First-principles data

Crystal  Symmetry  System  Method  Remark  Work function [eV]
NaBH₃  P1̄, no. 2  (100) surface, thickness t = 14.3 Å  DFT-r2SCAN  doubtful: a missing or small moment may come from starting with too little spin, or none  4.03